First-principles data

Ba4Ge3O10 [Cmce] | r2SCANh | V/N 14.1 Å³/atom
Y2MnS4 [No. 36], (001) slab | r²SCAN | surface energy 0.71 J m⁻²
Fe3In3Sn4 [No. 229] | r²SCAN | total magnetic moment per atom 0.00 μB per atom
Ta3GaN [No. 221] | r²SCAN | ρ_calc 13.89 g/cm3 | E_hull (compound itself excluded from the hull) 401 meV atom⁻¹ | E_coh 6.67 eV per atom | N(EF) 1.17 per eV per atom